Simulation summary

[r2SCAN] amorphous InGaZnO4 of low density (5.24 g/cm³), O atom (bonded to 2 Ga and 1 Zn; 2.50 Å from the defect) at interstitial H (charge +1; as a hydroxyl; nearest metals In at 2.6 Å, Zn at 2.7 Å, Zn at 2.7 Å, Zn at 2.7 Å and Ga at 3.3 Å) (remark: not checked against measurements; a learned potential made the glass; without the cell's charged background, about 0.2 eV higher per unit of positive charge; with the core hole its sign may differ): O 1s BE shift (initial state only) vs. mean O BE of the defect-free film = 0.07 eV, initial-state O 1s core-level shift (CLS) from the same atom's binding energy in the pristine structure = 0.09 eV